{"formula": "(001) CaPd₂Sn surface", "sg": "Pmmn", "case": "10.6-Å-thick slab", "xc": "r2SCAN+D3(BJ)", "theoretical band gap [eV]": 0.0}
{"formula": "Al₃Ni₅", "sg": "Pbam", "xc": "r2SCAN+rVV10", "theoretical band gap [eV]": 0.0}
{"formula": "AsCsZn", "sg": "P4/nmm", "xc": "GGA-PBEsol", "theoretical band gap [eV]": 0.0}
{"formula": "Rb3HCl2", "sg": "P-3m1", "xc": "mBEEF", "theoretical band gap [eV]": 4.0}